Simulation summary

Within LDA, polar orthorhombic (Pca21) Hf0.5Zr0.5O2 with Lu on 12.5% of the cation sites and Ta on 12.5% of the cation sites (stress-free, one quasi-random Hf12Zr12Lu4Ta4O64 cell, uniform polarization reversal through the tetragonal structure) (remark: not checked against measurements) is found to have a ferroelectric switching energy barrier of 52.4 meV per formula unit, an energy offset of the reversed-polarization state from the starting state, without dopant migration of -2.1 meV per formula unit and a Ps along c (ΔP/2) of 56.7 μC/cm². wurtzite Al0.67Sc0.33N with B on 2.08% of the cation sites (stress-free, one quasi-random Al31Sc16BN48 cell, uniform polarization reversal through the layered hexagonal structure) was studied in r2SCAN+rVV10 (remark: not checked against measurements), where its ferroelectric switching energy barrier equals 95.3 meV per formula unit and its energy offset of the reversed-polarization state from the starting state, without dopant migration equals 5.0 meV per formula unit.